Simulation summary

We ran r2SCAN on K2TlInBr4 (space group P2/m) and found that its theoretical minimum direct band gap is 3.157 eV.

When gamma-GeMg$_{2}$O$_{4}$ (+2.4% strain applied along the [001] axis) is calculated with r2SCAN, the theoretical minimum direct band gap is 3.953 eV. In the lab, GeMg2O4 (spinel, Fd-3m) shows an optical gap of 5.1 eV (film, spectroscopic ellipsometry).

When HgPb$_{3}$Se$_{2}$Te$_{2}$ (space group No. 160) is calculated with RS-DDH, the theoretical minimum direct band gap is 1.195 eV.

When AsGaNa (space group No. 12) ((001)-plane biaxial strain: -3%, cell clamped out of plane) is calculated with B3LYP, the theoretical minimum direct band gap is 1.500 eV, the E(ε) − E(0) is 13.01 meV per atom and the average in-plane normal stress (+ tensile, − compressive) is -3.063 GPa.